Simulation summary

crystal; system; theory; mean length of the stretching bonds [Å]
α-cristobalite SiO2(101) surface with 4.9 single silanol groups per nm²; "band of the Si-O stretch of OH bonded to Si (mixed with the motion of the slab's own bonds; the lower in wavenumber of 2 such; one mode per cell) at the reacting site before the step O-HfCl3* + H2O2 → O-HfCl2(OOH)* + HCl (earlier: HfCl4 binds at O-H and loses Cl as HCl), cell covering 1.6 square nanometres"; PBEsol; 1.643